{"formula": "monoclinic Cr2 Fe1 Se4", "sg": "C2/m", "xc": "r2SCAN", "nearest neighbours (Cr–Se) [Å]": 2.51, "nearest neighbours (Fe–Se) [Å]": 2.56}